Computed values

At the r²SCAN level, CaLaPd2As2 (P-3m1) shows a mean atomic volume of 22 Å³ per atom.
At the GGA-PBEsol level, RhIr₂Al₃ (#123) shows a mean atomic volume of 13 Å³ per atom.
At the GGA-PBEsol level, NaIr₂ (#227) shows a mean atomic volume of 17 Å³ per atom.
According to DFT-LDA, Ru₂AuAl₃ (#65) has a mean atomic volume of 14 Å³ per atom.
At the r²SCAN level, Sc₂SbBi (#194) shows a mean atomic volume of 27 Å³ per atom.
At the TM level, WPt₂Cu (#123) (-1.5% biaxial strain in the (100) plane) shows a mean atomic volume of 14 Å³ per atom.
According to r²SCAN, Hg₃Zn₂Te₅ (#119) has a mean atomic volume of 33 Å³ per atom.
According to r²SCAN, AgAuIn4 (P4/mmm) has a mean atomic volume of 24 Å³ per atom.
At the r²SCAN level, AlIn₃P₃Sb (#6) (-2.4% uniaxial strain along [100]) shows a mean atomic volume of 26 Å³ per atom.
At the r2SCAN+SOC level, Hf₂ZrAlC₄ (#47) shows a mean atomic volume of 12 Å³ per atom.
According to GGA-PBEsol, Ru₃Zn₂Si (#65) has a mean atomic volume of 13 Å³ per atom.
According to r²SCAN, HgCd₃Te₄ (#25) has a mean atomic volume of 35 Å³ per atom.